DFT results

Q: What does r2SCAN give for KH2N in P21/m?
A: The average distance d_avg from K to the 11 nearest atoms is 2.863 angstrom.